Calculated properties

LuO2H2Cl in P2_1/m / hybrid DFT (HSE06) / calculated least direct gap: 6.39 eV